SCAN run on ZrNbMoCu (F-43m), on the lattice of ZrNbMoIr finished: density of states within about 0.2 eV of the Fermi level = 0.833 states/eV per atom, mean Fermi velocity = 3.955 10⁵ m/s
DFT-HSE06 run on WZr3Si3Ge (Pm) finished: density of states within about 0.2 eV of the Fermi level = 0.392 states/eV per atom
AM05 run on Li3Pb (Fm-3m), at 3 GPa finished: density of states within about 0.2 eV of the Fermi level = 0.290 states/eV per atom, mean Fermi velocity = 9.084 10⁵ m/s
r²SCAN+D3(BJ)-ATM run on ZrNbCSi (P-3m1) finished: density of states within about 0.2 eV of the Fermi level = 0.378 states/eV per atom
DFT (LDA) run on TaMoAuPt (Pmmm) finished: density of states within about 0.2 eV of the Fermi level = 0.900 states/eV per atom, mean Fermi velocity = 3.469 10⁵ m/s
vdW-DF-cx run on AgZrZn2 (P4/mmm) finished: density of states within about 0.2 eV of the Fermi level = 0.559 states/eV per atom, mean Fermi velocity = 5.736 10⁵ m/s
DFT-r2SCAN run on Ni5AgSn2 (Amm2) finished: density of states within about 0.2 eV of the Fermi level = 0.588 states/eV per atom
DFT-PBEsol run on TiFe2Sn (Fm-3m), on the lattice of TiRu2Sn (remark: doubtful) finished: density of states within about 0.2 eV of the Fermi level = 1.212 states/eV per atom, mean Fermi velocity = 2.232 10⁵ m/s, spin polarisation near the Fermi level = -31.02 %, largest spin moment on one atom = 1.537 μB
DFT (LDA) run on Mg4AuCu (I422) finished: density of states within about 0.2 eV of the Fermi level = 0.357 states/eV per atom
BEEF-vdW run on SrPt2Ag3 (P6/mmm) finished: density of states within about 0.2 eV of the Fermi level = 0.333 states/eV per atom, shear modulus (Hill average) = 33.10 GPa, Young's modulus (Hill average) = 87.33 GPa, elastic constant C11 = 114.2 GPa, elastic constant C12 = 58.46 GPa, elastic constant C13 = 57.21 GPa
DFT-PBEsol run on Nb2GaC MAX phase (P6_3/mmc), (10-10) biaxial strain, ε = +2.4% finished: density of states within about 0.2 eV of the Fermi level = 0.453 states/eV per atom, energy relative to the unstrained cell = 17.83 meV/atom, mean in-plane stress, positive in tension = 8.074 GPa
DFT-PBEsol run on ZrMo4 (R-3m) finished: density of states within about 0.2 eV of the Fermi level = 0.568 states/eV per atom